Computed values

Formula & Symmetry & System & Functional & Remark & Result \\
\hline
Mo(N(CH3)2)2 adsorbed on Si-terminated tetragonal MoSi2(112) precovered with 14.5 Si per nm² & - & 1.65 nm² cell & rev-vdW-DF2 & this method missed its lab check on clean surfaces; the surface itself rearranges; the search may have missed a lower arrangement of the layer & energy of formation from Mo(s), CH4(g), NH3(g) and H2(g) 2.82 eV \\
the gas-phase protolysis Pt(CH3)2(cod) + HCl → Pt(CH3)(cod)Cl + CH4 & - & cod: 1,5-cyclooctadiene & PBE0-D3(BJ)//ωB97X-D3(BJ) & the same calculation in ωB97M-V missed its lab check on activation energies & activation enthalpy ΔH‡ at 298 K for the singlet pathway from isolated reactants 34.0 kJ/mol \\
niobium silicide (NbSi2) & P6_222 & freestanding [10-10]-oriented nanowire, 0.45 nm in diameter,, 9 atoms per repeat, as Nb3Si6 & PBEsol + non-self-consistent spin-orbit coupling on rescaled r2SCAN geometries & partly reconstructed from the ideal cut & DOS at EF 0.482 states/(eV atom) \\
Si & Fd-3m & ordered alloy with Zn on 1 of 16 Si sites, neutral Si15Zn cell of symmetry F-43m, in shear on (111) along [11-2], other stresses relaxed & r2SCAN meta-GGA & - & length of the most stretched Si–Zn bond at 0% shear strain 2.381 Å; length of the most stretched Si–Zn bond at 1.4% shear strain 2.378 Å; length of the most stretched Si–Zn bond at 3.5% shear strain 2.371 Å; length of the most stretched Si–Zn bond at 7% shear strain 2.364 Å; length of the most stretched Si–Zn bond at 10.5% shear strain 2.366 Å; length of the most stretched Si–Zn bond at 14% shear strain 2.375 Å \\
a-InGaZnO4 cooled at a rate of 270 × 10¹² K/s & - & O atom (bonded to 2 In and 2 Zn at 1.97 to 2.20 Å), defect-free, quenched sample 5 & LAK on r2SCAN geometries & such values missed their lab check; a learned potential made the glass & C_Q(¹⁷O) -2.42 MHz \\
4H-SiC & P63mc & interstitial C, 4H polytype, charge 0, spin 1, about Cs symmetry, nucleus: Si with 4 C at 1.78 to 1.88 Å, 1.78 Å from the atom with the most spin, mean of 2 alike & r2SCAN on HSE06 geometries & - & atomic spin population (Voronoi partitioning) 0.046 electrons \\
C2* → 2 C* on the Mo(321) surface & - & - & harmonic transition-state theory on r2SCAN+rVV10//rev-vdW-DF2 & the same calculation in rev-vdW-DF2 missed its lab check on barriers & log10 k_fwd (s⁻¹) at 200 °C -4.8; log10 k_fwd (s⁻¹) at 300 °C -1.6; log10 k_fwd (s⁻¹) at 400 °C 0.6; log10(k_rev/s⁻¹) at 300 °C, per site at unit coverages 1.1 \\
the third transition state in the aqueous cleavage of the P-O bond of PO(OH)2-OPO(OH)2 (a cluster model of phosphosilicate glass) by HF & - & 3 further explicit waters, etchant at 1 mol/L, associative path; at this point: P-O breaks and H transfer & B3LYP-D4/C-PCM & - & length of the P–O bond to the leaving group 2.157 Å; imag. freq. (abs. value) 232 cm⁻¹ \\
splitting of chemisorbed CH2NH2 into adsorbed CH2NH and a hydrogen adatom on Si-terminated Mo3Si(110) & - & - & rev-vdW-DF2 & - & breaking N-H bond distance at the TS 1.56 Å; TS imaginary mode frequency with a frozen slab (absolute value) 1169 cm⁻¹; q_ads(TS), net Bader charge -0.96 e; ZPE difference between transition state and initial state -0.24 eV \\
O-site N dopant in amorphous InGaZnO (In/Ga/Zn = 1/4/1) & - & at an O site originally bonded to Ga at 1.87 Å, Ga at 2.10 Å, In at 2.18 Å & HSE06 hybrid DFT & a learned potential made the glass; not checked against measurements, and a related check on crystals missed; a single hole may be bound too weakly; one site in one model & effective electron correlation energy (U) 1.19 eV \\
Ge(001)-(2×1)-Cl surface & - & neutral B atom on Ge's site, 1.28 nm² cell & RPBE//r2SCAN+rVV10 & r2SCAN+rVV10 missed its lab check & layer-9-to-layer-6 segregation energy, negative values favour segregation -0.01 eV; segregation energy from the ninth atomic layer to the top atomic layer, with that site's Cl gone to the gas as ½ Cl2 (negative if favourable) 2.00 eV \\
monoclinic HfO2 & P2_1/c & (Ti_Hf + H_i) complex, charge 0, spin 1/2, about C1 symmetry, nucleus: O with 1 Ti at 2.09 Å and 3 Hf at 2.12 to 2.22 Å, 2.09 Å from the atom with the most spin & r2SCAN on HSE06 geometries & - & ¹⁷O CQ 0.72 MHz; atomic spin population (Voronoi partitioning) 0.025 electrons \\
C interstitial at SiO2/4H-SiC interfaces on the two polar faces & - & 2.4 Å into the 4H-SiC from interface 2, the C face, (000-1), of 4H-SiC against SiO2, bonded to 2 C at charge +2, bonded to 2 C + 2 Si at charge -2 & HSE06 hybrid DFT & one site in one model; this method missed its lab check; includes rebonding & vertical +2 → +1 trap level referenced to the VBM of 4H-SiC 1.86 eV; reorganisation energy released in charge state +1 after vertical charge transition from +2 0.73 eV; vertical +1 → +2 trap level referenced to the VBM of 4H-SiC 0.12 eV; reorganisation energy released in charge state +2 after vertical charge transition from +1 1.00 eV; total mass-weighted displacement, +2/+1 1.4 amu^½ Å \\
one S atom on free-standing monolayer h-BN with a single N vacancy & - & the relaxed defect's two sides differ, and one is called the upper, at the transition state for passing through & HSE06-D3(BJ) on r2SCAN+rVV10 geometries & - & total magnetic moment 1 μ_B; calculated Γ-point band gap (71-atom sheet supercell) 2.08 eV \\
reaction Zn(N(CH3)2)(C2H5)* → Zn(N(CH3)2)* + C2H5* on W(110) & - & - & rev-vdW-DF2 & this method puts whole depositions too far uphill & reaction energy at infinite separation of the adsorbed species -0.74 eV \\
beta-Ga2O3 & C2/m & Te_O, on the O site with 3 Ga neighbours at a mean 1.91 Å, net spin 0 μB at charge +6 and 1 μB at charge +5, in a metastable form at charge +6 & HSE06 hybrid DFT & it has rearranged away from the named sites; the same atoms are lower as another defect; one charge is never the lowest (negative U); an unsure charge correction; such barriers missed their lab check, and real ones can be far lower & Marcus barrier height for electron trapping at the defect with charge +6 0.13 eV \\